Relaxed structures from a DFT study of the etch step (*Ge)2(*GeH)Ge(OH) + HF(g) + H2O(g) → (*Ge)(*GeH)GeF(OH) + *GeH + H2O(g) (HF breaking the Ge-Ge back bond, with H2O as the proton's relay) on Ge(100)-(2×1), with one OH and one H on each dimer, and every OH on the same side of the row

They can include metastable forms, forms that only their symmetry keeps from distorting, and reference structures, such as a clean host or a free molecule. Many lattices were held, and may come from another functional. Learned potentials proposed many of the starting structures, and made any amorphous part.

A slab (1 F, 56 Ge, 27 H and 5 O atoms), relaxed in r2SCAN+rVV10 with the first 32 atoms held:
89
Lattice="11.3135 0 0 0 11.3135 0 0 0 27.5" pbc="T T F"
H 3.679 0.85 6.012
H 9.329 0.845 6
H 4.81 1.982 6.005
H 10.466 1.981 6.005
H 0.845 3.673 6
H 6.507 3.678 6.012
H 1.98 4.81 6.005
H 7.639 4.811 6.005
H 3.673 6.502 6
H 9.335 6.507 6.012
H 4.809 7.637 6.005
H 10.467 7.639 6.005
H 0.85 9.335 6.012
H 6.502 9.33 6
H 1.982 10.467 6.005
H 7.637 10.466 6.005
Ge 2.828 0 6.94
Ge 8.485 0 6.94
Ge 0 2.828 6.94
Ge 5.657 2.828 6.94
Ge 2.828 5.657 6.94
Ge 8.485 5.657 6.94
Ge 0 8.485 6.94
Ge 5.657 8.485 6.94
Ge 1.414 1.414 8.354
Ge 7.071 1.414 8.354
Ge 4.243 4.243 8.354
Ge 9.899 4.243 8.354
Ge 1.414 7.071 8.354
Ge 7.071 7.071 8.354
Ge 4.243 9.899 8.354
Ge 9.899 9.899 8.354
Ge 11.29 0.02 9.762
Ge 8.494 2.811 9.764
Ge 2.812 2.852 9.765
Ge 0.025 5.645 9.766
Ge 5.633 5.68 9.768
Ge 2.848 8.457 9.767
Ge 8.468 8.502 9.767
Ge 5.684 11.291 9.76
Ge 4.26 1.421 11.092
Ge 7.059 4.241 11.11
Ge 9.907 7.08 11.112
Ge 1.407 9.89 11.095
Ge 9.889 1.412 11.246
Ge 1.435 4.266 11.255
Ge 4.243 7.069 11.271
Ge 7.059 9.88 11.255
Ge 2.858 11.291 12.43
Ge 5.638 2.841 12.503
Ge 8.498 5.646 12.466
Ge 0 8.496 12.505
Ge 0.005 2.843 12.665
Ge 5.656 8.472 12.742
Ge 8.467 11.302 12.7
Ge 2.847 5.666 12.759
Ge 1.5 1.352 13.906
Ge 7.004 1.477 14.014
Ge 9.849 4.295 14.005
Ge 7.138 6.955 14.024
Ge 4.161 9.971 14.034
Ge 4.322 4.184 14.103
Ge 1.361 7.168 14.063
Ge 9.951 9.86 14.056
Ge 9.045 7.904 15.229
Ge 0.559 10.857 15.219
Ge 5.119 0.543 15.269
Ge 3.301 2.284 15.266
Ge 8.036 3.283 15.285
Ge 6.283 5.044 15.325
Ge 10.825 6.141 15.288
Ge 2.289 9.053 15.321
F 4.465 7.21 15.966
H 5.07 7.86 16.436
H 5.483 0.188 16.742
H 8.438 2.894 16.723
O 0.298 0.319 16.84
H 11.129 5.794 16.765
H 2.576 8.804 16.815
O 2.709 2.631 16.924
O 8.553 8.345 16.957
H 5.76 9.666 17.044
H 1.971 2.038 17.131
O 6.125 5.316 17.09
H 6.914 8.591 17.087
H 5.336 5.854 17.245
O 5.929 8.721 17.166
H 8.729 7.602 17.548
H 11.212 11.027 17.476

A slab (1 F, 56 Ge, 27 H and 5 O atoms), relaxed in r2SCAN+rVV10 with the first 32 atoms held:
89
Lattice="11.3135 0 0 0 11.3135 0 0 0 27.5" pbc="T T F"
H 3.679 0.85 6.012
H 9.329 0.845 6
H 4.81 1.982 6.005
H 10.466 1.981 6.005
H 0.845 3.673 6
H 6.507 3.678 6.012
H 1.98 4.81 6.005
H 7.639 4.811 6.005
H 3.673 6.502 6
H 9.335 6.507 6.012
H 4.809 7.637 6.005
H 10.467 7.639 6.005
H 0.85 9.335 6.012
H 6.502 9.33 6
H 1.982 10.467 6.005
H 7.637 10.466 6.005
Ge 2.828 0 6.94
Ge 8.485 0 6.94
Ge 0 2.828 6.94
Ge 5.657 2.828 6.94
Ge 2.828 5.657 6.94
Ge 8.485 5.657 6.94
Ge 0 8.485 6.94
Ge 5.657 8.485 6.94
Ge 1.414 1.414 8.354
Ge 7.071 1.414 8.354
Ge 4.243 4.243 8.354
Ge 9.899 4.243 8.354
Ge 1.414 7.071 8.354
Ge 7.071 7.071 8.354
Ge 4.243 9.899 8.354
Ge 9.899 9.899 8.354
Ge 5.67 0.006 9.754
Ge 11.288 0.022 9.763
Ge 2.814 2.85 9.776
Ge 8.493 2.811 9.766
Ge 0.031 5.636 9.775
Ge 5.633 5.672 9.766
Ge 2.852 8.45 9.758
Ge 8.47 8.499 9.763
Ge 4.254 1.432 11.128
Ge 7.052 4.232 11.116
Ge 9.897 7.057 11.112
Ge 1.412 9.884 11.075
Ge 7.075 9.929 11.208
Ge 9.887 1.421 11.252
Ge 1.439 4.249 11.285
Ge 4.251 7.067 11.264
Ge 2.833 11.284 12.438
Ge 5.677 2.827 12.548
Ge 8.462 5.646 12.48
Ge 0.015 8.471 12.468
Ge 5.66 8.548 12.647
Ge 11.284 2.849 12.708
Ge 8.487 11.294 12.702
Ge 2.864 5.662 12.782
Ge 1.423 1.289 13.935
Ge 7.167 7.123 13.918
Ge 9.801 4.329 14.046
Ge 1.328 7.13 14.05
Ge 9.961 9.801 14.009
Ge 4.167 9.955 14.005
Ge 7.006 1.415 14.058
Ge 4.298 4.113 14.142
H 6.202 6.212 14.689
Ge 3.267 2.178 15.215
Ge 0.529 10.765 15.237
Ge 5.105 0.468 15.307
Ge 10.777 6.177 15.324
Ge 9.009 7.959 15.296
Ge 2.312 8.995 15.279
Ge 8.133 3.14 15.385
Ge 5.996 4.251 15.986
H 8.694 2.606 16.72
O 5.851 8.4 16.706
H 2.678 8.653 16.744
H 5.431 0.072 16.761
H 11.146 5.8 16.773
O 0.217 0.138 16.88
O 2.775 2.695 16.889
H 5.776 7.441 16.869
F 6.053 5.732 16.99
O 8.626 8.49 16.954
H 7.651 8.56 17.035
H 2.096 2.107 17.248
O 5.498 3.074 17.224
H 5.249 8.823 17.328
H 4.542 3.073 17.425
H 10.933 10.89 17.391

A slab (1 F, 56 Ge, 27 H and 5 O atoms), relaxed in r2SCAN+rVV10 with the first 32 atoms held:
89
Lattice="11.3135 0 0 0 11.3135 0 0 0 27.5" pbc="T T F"
H 3.679 0.85 6.012
H 9.329 0.845 6
H 4.81 1.982 6.005
H 10.466 1.981 6.005
H 0.845 3.673 6
H 6.507 3.678 6.012
H 1.98 4.81 6.005
H 7.639 4.811 6.005
H 3.673 6.502 6
H 9.335 6.507 6.012
H 4.809 7.637 6.005
H 10.467 7.639 6.005
H 0.85 9.335 6.012
H 6.502 9.33 6
H 1.982 10.467 6.005
H 7.637 10.466 6.005
Ge 2.828 0 6.94
Ge 8.485 0 6.94
Ge 0 2.828 6.94
Ge 5.657 2.828 6.94
Ge 2.828 5.657 6.94
Ge 8.485 5.657 6.94
Ge 0 8.485 6.94
Ge 5.657 8.485 6.94
Ge 1.414 1.414 8.354
Ge 7.071 1.414 8.354
Ge 4.243 4.243 8.354
Ge 9.899 4.243 8.354
Ge 1.414 7.071 8.354
Ge 7.071 7.071 8.354
Ge 4.243 9.899 8.354
Ge 9.899 9.899 8.354
Ge 11.292 0.02 9.766
Ge 8.499 2.808 9.764
Ge 2.807 2.851 9.767
Ge 0.02 5.644 9.763
Ge 5.634 5.678 9.767
Ge 2.846 8.459 9.763
Ge 8.466 8.507 9.769
Ge 5.684 11.294 9.759
Ge 4.253 1.416 11.092
Ge 7.065 4.239 11.105
Ge 9.912 7.085 11.109
Ge 1.408 9.887 11.098
Ge 9.889 1.412 11.255
Ge 1.414 4.254 11.257
Ge 4.237 7.066 11.262
Ge 7.071 9.904 11.262
Ge 2.865 11.277 12.438
Ge 5.642 2.837 12.489
Ge 8.502 5.647 12.459
Ge 0.011 8.487 12.508
Ge 8.486 0.001 12.734
Ge 11.304 2.834 12.698
Ge 2.814 5.668 12.735
Ge 5.653 8.487 12.711
Ge 1.494 1.32 13.927
Ge 6.981 1.483 14.033
Ge 9.842 4.326 14.034
Ge 7.161 7.012 13.984
Ge 4.175 9.954 14.042
Ge 4.266 4.166 14.051
Ge 1.349 7.142 14.071
Ge 9.962 9.832 14.064
Ge 3.333 2.241 15.239
Ge 6.211 5.112 15.186
Ge 0.584 10.8 15.243
Ge 5.138 0.496 15.311
Ge 7.982 3.335 15.29
Ge 10.809 6.17 15.326
Ge 9.022 7.924 15.298
Ge 2.329 8.991 15.326
O 2.797 5.51 16.516
H 5.495 0.143 16.771
H 8.299 3.026 16.773
H 2.607 4.596 16.795
H 11.141 5.787 16.781
F 5.804 8.227 16.824
H 2.695 8.663 16.787
O 0.335 0.257 16.868
O 2.738 2.714 16.892
H 3.685 5.674 16.864
O 5.717 5.742 16.886
H 5.758 7.253 16.907
O 8.596 8.315 16.995
H 7.636 8.463 17.057
H 2.031 2.11 17.164
H 11.22 10.974 17.494
H 6.237 5.342 17.593

A slab (1 F, 56 Ge, 27 H and 5 O atoms), relaxed in r2SCAN+rVV10 with the first 32 atoms held:
89
Lattice="11.3135 0 0 0 11.3135 0 0 0 27.5" pbc="T T F"
H 3.679 0.85 6.012
H 9.329 0.845 6
H 4.81 1.982 6.005
H 10.466 1.981 6.005
H 0.845 3.673 6
H 6.507 3.678 6.012
H 1.98 4.81 6.005
H 7.639 4.811 6.005
H 3.673 6.502 6
H 9.335 6.507 6.012
H 4.809 7.637 6.005
H 10.467 7.639 6.005
H 0.85 9.335 6.012
H 6.502 9.33 6
H 1.982 10.467 6.005
H 7.637 10.466 6.005
Ge 2.828 0 6.94
Ge 8.485 0 6.94
Ge 0 2.828 6.94
Ge 5.657 2.828 6.94
Ge 2.828 5.657 6.94
Ge 8.485 5.657 6.94
Ge 0 8.485 6.94
Ge 5.657 8.485 6.94
Ge 1.414 1.414 8.354
Ge 7.071 1.414 8.354
Ge 4.243 4.243 8.354
Ge 9.899 4.243 8.354
Ge 1.414 7.071 8.354
Ge 7.071 7.071 8.354
Ge 4.243 9.899 8.354
Ge 9.899 9.899 8.354
Ge 11.294 0.024 9.765
Ge 2.803 2.849 9.766
Ge 8.514 2.817 9.765
Ge 0.008 5.631 9.765
Ge 5.639 5.68 9.764
Ge 2.855 8.475 9.765
Ge 8.464 8.503 9.768
Ge 5.671 11.281 9.761
Ge 4.23 1.396 11.092
Ge 7.093 4.265 11.101
Ge 9.884 7.059 11.111
Ge 1.427 9.915 11.103
Ge 9.904 1.42 11.259
Ge 1.398 4.236 11.256
Ge 4.253 7.082 11.254
Ge 7.062 9.889 11.26
Ge 5.702 2.786 12.41
Ge 0.036 8.454 12.434
Ge 2.81 0.025 12.517
Ge 8.46 5.685 12.537
Ge 11.302 2.833 12.746
Ge 2.819 5.666 12.677
Ge 8.484 11.312 12.692
Ge 5.658 8.482 12.751
Ge 4.331 4.148 13.872
Ge 9.992 9.814 13.925
Ge 7.014 1.478 14.021
Ge 1.352 7.128 14.025
Ge 4.157 9.974 14.041
Ge 1.456 1.361 14.113
Ge 9.815 4.323 14.057
Ge 7.128 7.032 14.149
Ge 3.429 2.342 15.227
Ge 6.132 5.055 15.235
Ge 5.154 0.514 15.288
Ge 7.962 3.329 15.314
Ge 10.822 6.162 15.312
Ge 9.112 8 15.288
Ge 2.303 8.99 15.298
Ge 0.49 10.736 15.281
H 5.519 0.179 16.754
H 8.294 2.953 16.772
O 3.286 3.183 16.839
H 11.217 5.816 16.762
H 2.67 8.609 16.751
O 5.384 5.342 16.877
O 8.978 8.746 16.92
O 11.226 11.108 16.939
H 4.677 4.689 17.035
H 10.528 10.475 17.174
H 2.913 2.63 17.536
H 8.995 8.016 17.573
H 5.966 6.226 18.106
F 8.803 6.447 18.283
H 7.843 6.553 18.54
H 6.2 7.678 18.646
O 6.445 6.759 18.797

A slab (1 F, 56 Ge, 27 H and 5 O atoms), relaxed in r2SCAN+rVV10 with the first 32 atoms held:
89
Lattice="11.3135 0 0 0 11.3135 0 0 0 27.5" pbc="T T F"
H 3.679 0.85 6.012
H 9.329 0.845 6
H 4.81 1.982 6.005
H 10.466 1.981 6.005
H 0.845 3.673 6
H 6.507 3.678 6.012
H 1.98 4.81 6.005
H 7.639 4.811 6.005
H 3.673 6.502 6
H 9.335 6.507 6.012
H 4.809 7.637 6.005
H 10.467 7.639 6.005
H 0.85 9.335 6.012
H 6.502 9.33 6
H 1.982 10.467 6.005
H 7.637 10.466 6.005
Ge 2.828 0 6.94
Ge 8.485 0 6.94
Ge 0 2.828 6.94
Ge 5.657 2.828 6.94
Ge 2.828 5.657 6.94
Ge 8.485 5.657 6.94
Ge 0 8.485 6.94
Ge 5.657 8.485 6.94
Ge 1.414 1.414 8.354
Ge 7.071 1.414 8.354
Ge 4.243 4.243 8.354
Ge 9.899 4.243 8.354
Ge 1.414 7.071 8.354
Ge 7.071 7.071 8.354
Ge 4.243 9.899 8.354
Ge 9.899 9.899 8.354
Ge 11.293 0.021 9.764
Ge 8.5 2.811 9.764
Ge 2.81 2.851 9.763
Ge 0.024 5.641 9.764
Ge 5.633 5.68 9.769
Ge 2.849 8.461 9.767
Ge 8.462 8.504 9.765
Ge 5.682 11.288 9.762
Ge 4.249 1.413 11.091
Ge 7.07 4.245 11.106
Ge 9.902 7.077 11.103
Ge 1.412 9.895 11.099
Ge 9.893 1.414 11.25
Ge 1.437 4.264 11.253
Ge 4.24 7.07 11.27
Ge 7.059 9.883 11.261
Ge 5.656 2.824 12.476
Ge 8.494 5.656 12.475
Ge 0 8.488 12.484
Ge 2.855 11.292 12.455
Ge 0.009 2.846 12.674
Ge 5.645 8.477 12.743
Ge 8.475 11.3 12.703
Ge 2.834 5.671 12.754
Ge 1.483 1.346 13.945
Ge 6.992 1.457 14.011
Ge 4.335 4.175 14.048
Ge 9.864 4.317 14.007
Ge 7.144 6.989 14.035
Ge 9.96 9.844 14.029
Ge 1.34 7.167 14.051
Ge 4.155 9.961 14.056
Ge 3.348 2.277 15.223
Ge 8.033 3.285 15.241
Ge 0.542 10.829 15.236
Ge 5.136 0.509 15.305
Ge 6.279 5.06 15.269
Ge 10.804 6.171 15.302
Ge 9.025 7.954 15.27
Ge 2.282 9.029 15.324
F 4.067 6.86 15.644
H 3.681 6.28 16.384
H 8.377 2.942 16.715
H 5.498 0.174 16.77
H 11.17 5.788 16.755
H 2.57 8.75 16.812
O 0.208 0.24 16.865
O 2.808 2.827 16.882
O 8.623 8.523 16.936
O 6.07 5.387 17.074
H 2.094 2.264 17.212
H 3.043 4.546 17.277
H 7.96 7.953 17.344
H 11.025 10.949 17.43
H 6.669 4.797 17.547
O 3.405 5.438 17.477
H 4.36 5.285 17.647

A slab (1 F, 56 Ge, 27 H and 5 O atoms), relaxed in r2SCAN+rVV10 with the first 32 atoms held:
89
Lattice="11.3135 0 0 0 11.3135 0 0 0 27.5" pbc="T T F"
H 3.679 0.85 6.012
H 9.329 0.845 6
H 4.81 1.982 6.005
H 10.466 1.981 6.005
H 0.845 3.673 6
H 6.507 3.678 6.012
H 1.98 4.81 6.005
H 7.639 4.811 6.005
H 3.673 6.502 6
H 9.335 6.507 6.012
H 4.809 7.637 6.005
H 10.467 7.639 6.005
H 0.85 9.335 6.012
H 6.502 9.33 6
H 1.982 10.467 6.005
H 7.637 10.466 6.005
Ge 2.828 0 6.94
Ge 8.485 0 6.94
Ge 0 2.828 6.94
Ge 5.657 2.828 6.94
Ge 2.828 5.657 6.94
Ge 8.485 5.657 6.94
Ge 0 8.485 6.94
Ge 5.657 8.485 6.94
Ge 1.414 1.414 8.354
Ge 7.071 1.414 8.354
Ge 4.243 4.243 8.354
Ge 9.899 4.243 8.354
Ge 1.414 7.071 8.354
Ge 7.071 7.071 8.354
Ge 4.243 9.899 8.354
Ge 9.899 9.899 8.354
Ge 11.293 0.025 9.764
Ge 2.804 2.848 9.767
Ge 8.513 2.818 9.764
Ge 0.009 5.63 9.765
Ge 5.637 5.682 9.764
Ge 2.856 8.475 9.765
Ge 8.464 8.502 9.768
Ge 5.672 11.28 9.762
Ge 4.231 1.396 11.093
Ge 7.093 4.267 11.1
Ge 9.885 7.057 11.109
Ge 1.428 9.916 11.099
Ge 9.904 1.423 11.258
Ge 1.4 4.235 11.258
Ge 4.254 7.083 11.257
Ge 7.063 9.888 11.26
Ge 5.704 2.786 12.409
Ge 0.038 8.454 12.428
Ge 2.809 0.024 12.516
Ge 8.46 5.687 12.538
Ge 11.302 2.834 12.748
Ge 2.822 5.665 12.678
Ge 8.485 11.312 12.689
Ge 5.659 8.483 12.754
Ge 4.334 4.147 13.871
Ge 9.994 9.813 13.917
Ge 7.016 1.477 14.019
Ge 1.354 7.13 14.02
Ge 4.158 9.974 14.041
Ge 1.455 1.359 14.114
Ge 9.817 4.325 14.058
Ge 7.129 7.034 14.154
Ge 3.431 2.339 15.223
Ge 6.135 5.05 15.235
Ge 5.156 0.514 15.286
Ge 7.965 3.328 15.311
Ge 10.824 6.167 15.31
Ge 9.116 8.005 15.289
Ge 2.303 8.99 15.297
Ge 0.486 10.733 15.28
H 5.517 0.183 16.752
H 8.292 2.957 16.772
O 3.284 3.173 16.84
H 11.224 5.821 16.757
H 2.665 8.61 16.751
O 5.377 5.306 16.881
O 9.004 8.769 16.913
O 11.211 11.09 16.936
H 4.669 4.647 17.016
H 10.505 10.458 17.153
H 2.924 2.608 17.534
H 8.968 8.047 17.574
H 6.002 5.978 18.2
F 8.799 6.473 18.264
H 7.854 6.441 18.596
O 6.478 6.404 18.969
H 6.107 7.288 19.057

A slab (1 F, 56 Ge, 25 H and 4 O atoms), relaxed in r2SCAN+rVV10 with the first 32 atoms held:
86
Lattice="11.3135 0 0 0 11.3135 0 0 0 27.5" pbc="T T F"
H 3.679 0.85 6.012
H 9.329 0.845 6
H 4.81 1.982 6.005
H 10.466 1.981 6.005
H 0.845 3.673 6
H 6.507 3.678 6.012
H 1.98 4.81 6.005
H 7.639 4.811 6.005
H 3.673 6.502 6
H 9.335 6.507 6.012
H 4.809 7.637 6.005
H 10.467 7.639 6.005
H 0.85 9.335 6.012
H 6.502 9.33 6
H 1.982 10.467 6.005
H 7.637 10.466 6.005
Ge 2.828 0 6.94
Ge 8.485 0 6.94
Ge 0 2.828 6.94
Ge 5.657 2.828 6.94
Ge 2.828 5.657 6.94
Ge 8.485 5.657 6.94
Ge 0 8.485 6.94
Ge 5.657 8.485 6.94
Ge 1.414 1.414 8.354
Ge 7.071 1.414 8.354
Ge 4.243 4.243 8.354
Ge 9.899 4.243 8.354
Ge 1.414 7.071 8.354
Ge 7.071 7.071 8.354
Ge 4.243 9.899 8.354
Ge 9.899 9.899 8.354
Ge 5.672 0.009 9.757
Ge 11.289 0.019 9.763
Ge 8.5 2.797 9.762
Ge 2.812 2.853 9.779
Ge 0.035 5.64 9.777
Ge 5.632 5.674 9.763
Ge 2.838 8.453 9.763
Ge 8.471 8.5 9.763
Ge 4.255 1.435 11.129
Ge 7.042 4.206 11.095
Ge 9.902 7.067 11.11
Ge 1.392 9.878 11.094
Ge 7.087 9.936 11.209
Ge 9.896 1.411 11.257
Ge 1.443 4.255 11.286
Ge 4.242 7.066 11.254
Ge 8.488 5.594 12.431
Ge 2.839 11.277 12.429
Ge 11.295 8.486 12.516
Ge 5.661 2.842 12.558
Ge 5.649 8.552 12.62
Ge 11.305 2.833 12.701
Ge 8.493 11.297 12.726
Ge 2.873 5.66 12.785
Ge 7.187 7.093 13.811
Ge 1.464 1.298 13.927
Ge 9.807 4.296 14.035
Ge 4.17 9.954 14.007
Ge 7.004 1.429 14.051
Ge 1.341 7.141 14.051
Ge 9.963 9.838 14.108
Ge 4.321 4.149 14.178
H 6.256 6.216 14.672
Ge 3.29 2.189 15.242
Ge 8.98 7.887 15.236
Ge 5.121 0.475 15.299
Ge 10.793 6.15 15.298
Ge 2.327 8.993 15.303
Ge 0.572 10.797 15.282
Ge 8.12 3.145 15.386
Ge 6.062 4.434 15.985
H 8.692 2.614 16.717
H 5.455 0.09 16.755
H 11.11 5.793 16.768
O 8.12 8.014 16.829
H 2.72 8.64 16.754
O 0.184 0.058 16.937
O 2.566 2.378 16.883
H 6.771 6.459 16.976
F 5.322 3.237 17.098
H 0.807 0.761 17.182
O 6.131 5.751 17.162
H 3.251 2.694 17.49
H 8.687 8.289 17.559

A slab (1 F, 56 Ge, 25 H and 4 O atoms), relaxed in r2SCAN+rVV10 with the first 32 atoms held:
86
Lattice="11.3135 0 0 0 11.3135 0 0 0 27.5" pbc="T T F"
H 3.679 0.85 6.012
H 9.329 0.845 6
H 4.81 1.982 6.005
H 10.466 1.981 6.005
H 0.845 3.673 6
H 6.507 3.678 6.012
H 1.98 4.81 6.005
H 7.639 4.811 6.005
H 3.673 6.502 6
H 9.335 6.507 6.012
H 4.809 7.637 6.005
H 10.467 7.639 6.005
H 0.85 9.335 6.012
H 6.502 9.33 6
H 1.982 10.467 6.005
H 7.637 10.466 6.005
Ge 2.828 0 6.94
Ge 8.485 0 6.94
Ge 0 2.828 6.94
Ge 5.657 2.828 6.94
Ge 2.828 5.657 6.94
Ge 8.485 5.657 6.94
Ge 0 8.485 6.94
Ge 5.657 8.485 6.94
Ge 1.414 1.414 8.354
Ge 7.071 1.414 8.354
Ge 4.243 4.243 8.354
Ge 9.899 4.243 8.354
Ge 1.414 7.071 8.354
Ge 7.071 7.071 8.354
Ge 4.243 9.899 8.354
Ge 9.899 9.899 8.354
Ge 5.661 0.012 9.759
Ge 11.291 0.02 9.765
Ge 2.814 2.849 9.777
Ge 8.503 2.8 9.764
Ge 0.04 5.628 9.769
Ge 5.631 5.677 9.763
Ge 2.839 8.463 9.765
Ge 8.468 8.502 9.761
Ge 4.241 1.433 11.145
Ge 7.049 4.22 11.093
Ge 9.912 7.058 11.091
Ge 1.406 9.896 11.106
Ge 7.075 9.938 11.206
Ge 9.904 1.416 11.261
Ge 1.444 4.245 11.29
Ge 4.24 7.072 11.255
Ge 8.491 5.616 12.427
Ge 5.671 2.842 12.545
Ge 0.003 8.463 12.482
Ge 2.814 11.306 12.486
Ge 5.642 8.56 12.632
Ge 0.003 2.829 12.726
Ge 8.49 11.296 12.703
Ge 2.866 5.667 12.78
Ge 7.191 7.109 13.822
Ge 1.448 1.314 14.039
Ge 7.006 1.426 14.042
Ge 9.82 4.318 14.02
Ge 9.957 9.804 14.022
Ge 4.161 9.963 14.03
Ge 4.31 4.137 14.146
Ge 1.334 7.137 14.057
H 6.227 6.168 14.582
Ge 5.132 0.482 15.318
Ge 3.312 2.217 15.309
Ge 8.127 3.16 15.346
Ge 10.775 6.166 15.304
Ge 8.983 7.928 15.25
Ge 2.306 8.995 15.31
Ge 0.504 10.757 15.291
Ge 6.102 4.511 15.88
H 8.651 2.674 16.713
H 5.508 0.092 16.762
H 11.112 5.791 16.762
H 2.691 8.628 16.76
O 6.349 5.956 16.942
O 8.41 8.375 16.89
O 0.019 11.27 16.94
O 2.753 2.613 16.958
H 7.732 7.731 17.15
F 5.441 3.465 17.204
H 10.665 10.674 17.304
H 3.52 2.93 17.457
H 6.112 5.676 17.837

A slab (1 F, 56 Ge, 27 H and 5 O atoms), relaxed in r2SCAN+rVV10 with the first 32 atoms held:
89
Lattice="11.3135 0 0 0 11.3135 0 0 0 27.5" pbc="T T F"
H 3.679 0.85 6.012
H 9.329 0.845 6
H 4.81 1.982 6.005
H 10.466 1.981 6.005
H 0.845 3.673 6
H 6.507 3.678 6.012
H 1.98 4.81 6.005
H 7.639 4.811 6.005
H 3.673 6.502 6
H 9.335 6.507 6.012
H 4.809 7.637 6.005
H 10.467 7.639 6.005
H 0.85 9.335 6.012
H 6.502 9.33 6
H 1.982 10.467 6.005
H 7.637 10.466 6.005
Ge 2.828 0 6.94
Ge 8.485 0 6.94
Ge 0 2.828 6.94
Ge 5.657 2.828 6.94
Ge 2.828 5.657 6.94
Ge 8.485 5.657 6.94
Ge 0 8.485 6.94
Ge 5.657 8.485 6.94
Ge 1.414 1.414 8.354
Ge 7.071 1.414 8.354
Ge 4.243 4.243 8.354
Ge 9.899 4.243 8.354
Ge 1.414 7.071 8.354
Ge 7.071 7.071 8.354
Ge 4.243 9.899 8.354
Ge 9.899 9.899 8.354
Ge 11.291 0.022 9.766
Ge 8.499 2.81 9.765
Ge 2.804 2.853 9.768
Ge 0.019 5.644 9.763
Ge 5.635 5.677 9.768
Ge 2.85 8.456 9.761
Ge 8.466 8.506 9.771
Ge 5.685 11.293 9.759
Ge 4.254 1.415 11.087
Ge 7.069 4.244 11.11
Ge 9.906 7.079 11.11
Ge 1.412 9.887 11.09
Ge 9.888 1.414 11.256
Ge 1.406 4.252 11.257
Ge 4.243 7.069 11.264
Ge 7.073 9.905 11.264
Ge 2.867 11.275 12.433
Ge 5.652 2.823 12.483
Ge 8.501 5.649 12.475
Ge 0.005 8.494 12.495
Ge 8.483 0.008 12.737
Ge 11.294 2.839 12.705
Ge 2.815 5.662 12.725
Ge 5.663 8.483 12.717
Ge 1.493 1.32 13.917
Ge 6.992 1.495 14.049
Ge 4.283 4.16 14.028
Ge 7.159 7.006 14.004
Ge 1.343 7.144 14.049
Ge 4.184 9.957 14.036
Ge 9.823 4.317 14.055
Ge 9.964 9.836 14.057
Ge 3.339 2.233 15.219
Ge 6.178 5.135 15.227
Ge 0.581 10.806 15.237
Ge 5.145 0.494 15.31
Ge 7.955 3.355 15.326
Ge 10.801 6.179 15.314
Ge 9.019 7.944 15.305
Ge 2.327 8.997 15.303
H 5.481 0.149 16.775
H 8.307 3.001 16.788
H 11.163 5.806 16.771
F 5.898 8.188 16.835
H 2.686 8.653 16.767
O 0.347 0.267 16.863
O 2.739 2.674 16.891
O 3.016 5.332 16.944
O 5.656 5.764 16.867
H 5.784 7.192 16.898
H 4.691 5.568 16.999
O 8.636 8.389 16.99
H 2.007 2.087 17.136
H 2.771 4.383 17.068
H 7.666 8.415 17.097
H 2.468 5.842 17.548
H 11.183 11.013 17.479

A slab (56 Ge, 24 H and 4 O atoms), relaxed in r2SCAN+rVV10 with the first 32 atoms held:
84
Lattice="11.3135 0 0 0 11.3135 0 0 0 27.5" pbc="T T F"
H 3.679 0.85 6.012
H 9.329 0.845 6
H 4.81 1.982 6.005
H 10.466 1.981 6.005
H 0.845 3.673 6
H 6.507 3.678 6.012
H 1.98 4.81 6.005
H 7.639 4.811 6.005
H 3.673 6.502 6
H 9.335 6.507 6.012
H 4.809 7.637 6.005
H 10.467 7.639 6.005
H 0.85 9.335 6.012
H 6.502 9.33 6
H 1.982 10.467 6.005
H 7.637 10.466 6.005
Ge 2.828 0 6.94
Ge 8.485 0 6.94
Ge 0 2.828 6.94
Ge 5.657 2.828 6.94
Ge 2.828 5.657 6.94
Ge 8.485 5.657 6.94
Ge 0 8.485 6.94
Ge 5.657 8.485 6.94
Ge 1.414 1.414 8.354
Ge 7.071 1.414 8.354
Ge 4.243 4.243 8.354
Ge 9.899 4.243 8.354
Ge 1.414 7.071 8.354
Ge 7.071 7.071 8.354
Ge 4.243 9.899 8.354
Ge 9.899 9.899 8.354
Ge 11.291 0.022 9.764
Ge 2.809 2.849 9.766
Ge 8.501 2.808 9.766
Ge 0.025 5.636 9.763
Ge 5.634 5.678 9.765
Ge 2.847 8.463 9.766
Ge 8.466 8.505 9.766
Ge 5.68 11.295 9.764
Ge 4.249 1.42 11.102
Ge 7.066 4.241 11.104
Ge 9.905 7.072 11.099
Ge 1.411 9.899 11.1
Ge 9.894 1.412 11.257
Ge 1.416 4.243 11.259
Ge 4.239 7.067 11.261
Ge 7.071 9.899 11.258
Ge 5.656 2.832 12.492
Ge 8.502 5.643 12.465
Ge 0.001 8.485 12.481
Ge 2.845 11.303 12.46
Ge 8.48 0.001 12.723
Ge 11.308 2.829 12.709
Ge 2.827 5.654 12.728
Ge 5.656 8.483 12.712
Ge 1.494 1.342 13.988
Ge 6.994 1.482 14.039
Ge 9.831 4.308 14.035
Ge 7.154 6.995 13.995
Ge 1.337 7.139 14.031
Ge 9.966 9.832 14.038
Ge 4.175 9.966 14.026
Ge 4.312 4.177 14.054
Ge 5.139 0.505 15.301
Ge 3.356 2.283 15.273
Ge 7.977 3.333 15.3
Ge 6.223 5.136 15.271
Ge 10.798 6.165 15.302
Ge 9.016 7.945 15.269
Ge 2.32 8.99 15.289
Ge 0.562 10.789 15.251
H 2.686 8.631 16.747
H 5.505 0.131 16.754
H 8.348 2.971 16.755
H 11.177 5.794 16.753
O 0.235 0.135 16.902
O 2.904 2.805 16.937
O 5.907 5.785 16.927
O 8.579 8.495 16.928
H 2.255 2.197 17.315
H 7.965 7.873 17.341
H 11.031 10.835 17.438
H 5.397 5.164 17.462
